bare Ta(110) slab, surface Ta atom (bonded to 10 Ta, and to O and Ru of the adsorbate; 0.1 Å above the adsorbate-free surface's top heavy atom) beside reacted RuO4 (split into ORu (on Ta) and 3 × O (on Ta)), adsorbate coverage of 0.81 per nm² by r2SCAN on r2SCAN+rVV10 geometries (remark: other products may be lower) => Bader charge on Ta in the ground state 0.62 e, final-state partial charge on Ta from Bader analysis, including the charge of the core hole -0.12 e
TaN(100) (cubic, clean, distorted), surface Ta atom (bonded to 5 N, and to N of the adsorbate; 0.6 Å below the adsorbate-free surface's top heavy atom; one of 2 alike) beside intact adsorbed SiH(NMe2)3, adsorbate coverage of 0.65 per nm² by r2SCAN on r2SCAN+rVV10 geometries (remark: the thin slab distorts; the surface is metastable, as it has a lower form) => Bader charge on Ta in the ground state 1.82 e, final-state partial charge on Ta from Bader analysis, including the charge of the core hole 1.31 e, spread of initial-state Ta 4f7/2 binding-energy shifts over like sites (maximum minus minimum) 0.06 eV